{"formula": "W on Ga's site with added H near the interface of amorphous SiO2 on amorphous InGaZnO4", "case": "2.7 Å into the amorphous InGaZnO4 from interface 1", "xc": "DFT-r2SCAN", "remark": "one site in one model; one charge is only metastable; the glass itself may hold the carrier; the passivant doesn't stay bonded at the defect; includes a wider rearrangement of the stack; an unsure charge correction; its depth differs with its charge; not checked against measurements", "(+4/+1) charge transition level above the a-InGaZnO4 VBM [eV]": 2.18}
{"formula": "near-interfacial O_i defect in an a-Al2O3/a-InGaZnO4 stack", "case": "2.3 Å from interface 1 inside amorphous Al2O3, coordinated by 1 Al + 1 In + 1 O in the +1 charge state and by 2 Al + 1 In in the -2 state", "xc": "DFT-r2SCAN", "remark": "one site in one model; a metastable level in HSE06; the glass itself may hold the carrier; includes a wider rearrangement of the stack; the defect moves or rebonds away from this site; not converged with the cell's size; its depth differs with its charge; the same calculation in HSE06 missed its lab check", "(-1/-2) charge transition level above the a-InGaZnO4 VBM [eV]": 0.77}
{"formula": "carbon substituting for oxygen together with added hydrogen near the amorphous HfO2/amorphous InGaZnO4 interface", "case": "6.7 Å deep in a-InGaZnO4, measured from interface 1", "xc": "DFT-r2SCAN", "remark": "one site in one model; one charge is only metastable; the passivant doesn't stay bonded at the defect; includes a wider rearrangement of the stack; an unsure charge correction; its depth differs with its charge; the same calculation in HSE06 missed its lab check", "(+5/+4) charge transition level above the a-InGaZnO4 VBM [eV]": 3.98}